{"formula": "cubic ordered Mg0.25Zn0.75Te", "sg": "P-43m", "xc": "PET-OMAD-S (machine-learned potential)", "ΔHf [eV/atom]": -0.5}
{"formula": "B2 MgLa", "xc": "DFT (PBEsol)", "resistivity ρ at 300 K [micro-ohm cm]": 41}
{"formula": "cubic ordered CsI0.25Br0.75", "sg": "Im-3m", "xc": "DFT (PBEsol)", "conduction-band effective mass [m_0]": 0.30}
{"formula": "cubic Al", "sg": "Fm-3m", "case": "+1% biaxial strain in the (110) plane", "xc": "MEAM (force field)", "strain energy Es [meV per atom]": 1.230, "mean in-plane normal stress in the tension-positive convention [GPa]": 1.183}